Within vdW-DF-cx, LaGeI in R3̄m, No. 166 is found to have an exfoliation energy of 14.2 meV/Å².